DFT results

[r2SCAN] Ag4CuIn in P3m1: volume per atom = 17.4 A^3/atom